{"formula": "pristine GaN(10-10)", "case": "ordered monolayer of the phosphonic acid C12H27O3P (R-PO(OH)2 → RPO3H* + H*, R = dodecyl, H* on a surface anion), grafting density 3.04 molecules/nm², 1 per simulation cell", "xc": "rev-vdW-DF2", "remark": "this kind of calculation missed its lab check; protons moved, so the layer isn't quite the equation's product", "film thickness from the topmost atom of the uncoated substrate to the topmost atom of the monolayer, ignoring hydrogen [Å]": 11.5}